Formula; Symmetry; Theory; Remark; Result
triclinic CuV2O6 (copper(II) metavanadate); P-1; rMS-RPBEl; doubtful: it includes the strain energy of another functional's geometry; E_f -1.77 eV/atom
tetragonal Sr2Au2NiO2Se2; I4/mmm; PET-OMat-S (machine-learned potential); -; minimum optical phonon frequency ω_min at the Γ point (imaginary modes negative) -58.45 cm-1
SnZrCl6; R-3; PBEsol; -; cell volume per atom 27.3 Å^3/atom
cubic V3PtN; Pm-3m; BEEF-vdW; -; B_0 242 GPa
CsLiZnO2; I-4m2; PBEsol; -; low-frequency dielectric constant 15.0
orthorhombic MgZrO3 (magnesium zirconium trioxide); Imma; HSE06+BSE; -; "E_B of the lowest-lying direct exciton 0.487 eV; 589 nm refractive index with excitonic contributions included 2.078"
trigonal NbBrCl; P3m1; PBEsol+DMFT; -; "largest local d moment surviving at long times in the paramagnet 0.216 Bohr magnetons; maximum equal-time d-shell moment 1.661 Bohr magnetons; quasiparticle mass enhancement factor m*/m_b 1.226"
monoclinic ordered AgAlS0.5Te1.5; C2; HSE06; -; "a-axis length 13.00 angstrom; b-axis lattice constant 6.294 angstrom; unit-cell parameter c 6.174 angstrom; D_calc 5.036 g/cc; avg. NN distance r_NN 2.492 angstrom; conventional unit cell angle β 116.6 °"